Computed values

1. Fe2Co3Al [C2/m]: DFT (r2SCAN) near-Fermi-level density of states (DOS, window half-width ≈ 0.2 eV) 0.497 states/eV per atom, electron spin polarization in an energy window around E$_{F}$ -43.89 %, maximum local spin moment 2.783 μ_B
2. hexagonal Pd$_{2}$Ge [No. 194]: r2SCAN-L near-Fermi-level density of states (DOS, window half-width ≈ 0.2 eV) 0.536 states/eV per atom
3. orthorhombic LaCoSi$_{2}$ [No. 63], on the lattice of LaCoGe2: DFT (r2SCAN) near-Fermi-level density of states (DOS, window half-width ≈ 0.2 eV) 0.571 states/eV per atom
4. Co5CuAl4 [P4/mmm]: PBEsol+SOC near-Fermi-level density of states (DOS, window half-width ≈ 0.2 eV) 0.743 states/eV per atom
5. Nb2Cr3Fe [R-3m]: optPBE-vdW near-Fermi-level density of states (DOS, window half-width ≈ 0.2 eV) 1.454 states/eV per atom, electron spin polarization in an energy window around E$_{F}$ 10.95 %, maximum local spin moment 0.811 μ_B
6. CsCl-type IrAl, +3% uniaxial strain along [110]: SCAN (remark: doubtful) near-Fermi-level density of states (DOS, window half-width ≈ 0.2 eV) 0.346 states/eV per atom
7. tetragonal PtPd$_{6}$Cd [No. 123]: DFT-LDA near-Fermi-level density of states (DOS, window half-width ≈ 0.2 eV) 1.636 states/eV per atom
8. monoclinic Ba$_{3}$Al$_{2}$In$_{4}$ [No. 12], at 3 GPa: DFT (r2SCAN) near-Fermi-level density of states (DOS, window half-width ≈ 0.2 eV) 0.453 states/eV per atom
9. ScTiNi4Al2 [P-6m2]: DFT (PBEsol) near-Fermi-level density of states (DOS, window half-width ≈ 0.2 eV) 0.824 states/eV per atom, Voigt–Reuss–Hill shear modulus 52.79 GPa, Young's modulus E in the Hill approximation 141.5 GPa, elastic stiffness constant C$_{11}$ 240.6 GPa, elastic stiffness constant C$_{12}$ 112.0 GPa, elastic stiffness constant C$_{13}$ 102.0 GPa
10. Mn3Ni5 [Cmmm], -2% uniaxial strain along [010]: SOGGA near-Fermi-level density of states (DOS, window half-width ≈ 0.2 eV) 0.879 states/eV per atom, electron spin polarization in an energy window around E$_{F}$ 18.84 %, maximum local spin moment 3.262 μ_B
11. Sc4GaC2Bi [P-6m2]: BEEF-vdW near-Fermi-level density of states (DOS, window half-width ≈ 0.2 eV) 0.370 states/eV per atom
12. Au4Ag2Cd3 [C2/m], -1.6% biaxial strain in the (010) plane: r2SCAN+D3(BJ) near-Fermi-level density of states (DOS, window half-width ≈ 0.2 eV) 0.283 states/eV per atom, E(ε) − E(0) 4.634 meV atom⁻¹, average in-plane stress (σ$_{xx}$ + σ$_{yy}$)/2 (tensile > 0) -2.527 GPa
13. cubic TaRhCoZn [No. 216], +3.6% biaxial strain in the (110) plane, other dimensions held: DFT (PBEsol) near-Fermi-level density of states (DOS, window half-width ≈ 0.2 eV) 0.659 states/eV per atom, mean Fermi speed 2.627 10⁵ m/s, electron spin polarization in an energy window around E$_{F}$ 30.60 %, maximum local spin moment 0.728 μ_B, magnetocrystalline anisotropy energy (MAE, easy axis positive) -0.018 meV atom⁻¹, volumetric magnetocrystalline anisotropy K$_{mc}$ (positive for easy axis, negative for easy plane) -0.204 MJ/m³
14. trigonal V$_{5}$Mo$_{4}$ [No. 164], on the lattice of Nb5Mo4: DFT-LDA near-Fermi-level density of states (DOS, window half-width ≈ 0.2 eV) 1.181 states/eV per atom
15. orthorhombic NiPtCuAl$_{3}$ [No. 25], at 2.5 GPa: DFT-LDA near-Fermi-level density of states (DOS, window half-width ≈ 0.2 eV) 0.425 states/eV per atom
16. orthorhombic Ti$_{2}$NbN$_{3}$ [No. 71], -3% biaxial strain in the (010) plane, other dimensions held: DFT (r2SCAN) near-Fermi-level density of states (DOS, window half-width ≈ 0.2 eV) 0.396 states/eV per atom, E(ε) − E(0) 49.48 meV atom⁻¹, average in-plane stress (σ$_{xx}$ + σ$_{yy}$)/2 (tensile > 0) -28.46 GPa
17. tetragonal Ti$_{2}$Mo$_{2}$Ru [No. 139], -1.2% uniaxial strain along [100]: mBEEF near-Fermi-level density of states (DOS, window half-width ≈ 0.2 eV) 0.463 states/eV per atom, E(ε) − E(0) 3.208 meV atom⁻¹, uniaxial stress (tension positive) -4.628 GPa
18. VMoSiC3 [P3m1]: mBEEF near-Fermi-level density of states (DOS, window half-width ≈ 0.2 eV) 0.461 states/eV per atom
19. MoWRh2Co4 [Amm2]: DFT (r2SCAN) near-Fermi-level density of states (DOS, window half-width ≈ 0.2 eV) 0.570 states/eV per atom, electron spin polarization in an energy window around E$_{F}$ 14.98 %, maximum local spin moment 1.311 μ_B
20. infinite-layer SrCuO2 [P4/mmm], +1.5% uniaxial strain along [001]: DFT (PBEsol) near-Fermi-level density of states (DOS, window half-width ≈ 0.2 eV) 0.178 states/eV per atom, mean Fermi speed 6.752 10⁵ m/s, E(ε) − E(0) 1.268 meV atom⁻¹, uniaxial stress (tension positive) 2.370 GPa
21. tetragonal VPt$_{3}$Zn$_{2}$ [No. 123], -0.8% biaxial strain in the (001) plane: OFR2 near-Fermi-level density of states (DOS, window half-width ≈ 0.2 eV) 0.514 states/eV per atom
22. tetragonal LaIrPdSb$_{2}$ [No. 129]: hybrid DFT (HSE06) near-Fermi-level density of states (DOS, window half-width ≈ 0.2 eV) 0.312 states/eV per atom
23. tetragonal Sn$_{2}$Cd$_{3}$SeTe$_{4}$ [No. 107]: rSCAN near-Fermi-level density of states (DOS, window half-width ≈ 0.2 eV) 0.172 states/eV per atom
24. orthorhombic DyIrAl$_{2}$ [No. 63], on the lattice of DyNiAl2: DFT (PBEsol) near-Fermi-level density of states (DOS, window half-width ≈ 0.2 eV) 2.208 states/eV per atom, electron spin polarization in an energy window around E$_{F}$ -67.95 %, maximum local spin moment 4.755 μ_B
25. orthorhombic Ag$_{7}$Al [No. 69], +3% shear strain between [010] and [100]: hybrid DFT (HSE06) near-Fermi-level density of states (DOS, window half-width ≈ 0.2 eV) 0.217 states/eV per atom, E(ε) − E(0) 2.248 meV atom⁻¹, shearing stress (τ) 1.344 GPa
26. CoCu3Al4 [P4/mmm]: optB88-vdW near-Fermi-level density of states (DOS, window half-width ≈ 0.2 eV) 0.326 states/eV per atom, electron spin polarization in an energy window around E$_{F}$ -11.92 %, maximum local spin moment 0.275 μ_B
27. Sr2Pd2Ag [P4/mbm]: DFT (r2SCAN) (remark: doubtful) near-Fermi-level density of states (DOS, window half-width ≈ 0.2 eV) 0.459 states/eV per atom
28. Hf6VSb2 [P-62m], +5.4% shear strain between [1-100] and [0001]: DFT (PBEsol) near-Fermi-level density of states (DOS, window half-width ≈ 0.2 eV) 0.765 states/eV per atom, E(ε) − E(0) 15.66 meV atom⁻¹, shearing stress (τ) 4.491 GPa
29. Ag5Si [Amm2], +3% uniaxial strain along [100], other dimensions held: SCC-DFTB (tight binding) near-Fermi-level density of states (DOS, window half-width ≈ 0.2 eV) 0.397 states/eV per atom, E(ε) − E(0) 8.372 meV atom⁻¹, uniaxial stress (tension positive) 4.580 GPa
30. cubic bismuth monotelluride (BiTe) [No. 225], +0.75% biaxial strain in the (001) plane: r2SCAN+D3(BJ) near-Fermi-level density of states (DOS, window half-width ≈ 0.2 eV) 0.765 states/eV per atom, mean Fermi speed 12.13 10⁵ m/s, E(ε) − E(0) 1.729 meV atom⁻¹, average in-plane stress (σ$_{xx}$ + σ$_{yy}$)/2 (tensile > 0) 0.959 GPa
31. SrPtCuGe2 [I-4m2]: DFT (r2SCAN) near-Fermi-level density of states (DOS, window half-width ≈ 0.2 eV) 0.459 states/eV per atom
32. orthorhombic AgCuCoSn [No. 47], +4.5% shear strain between [010] and [100]: DFT (r2SCAN) near-Fermi-level density of states (DOS, window half-width ≈ 0.2 eV) 0.619 states/eV per atom, mean Fermi speed 3.792 10⁵ m/s, E(ε) − E(0) 8.178 meV atom⁻¹, shearing stress (τ) 4.012 GPa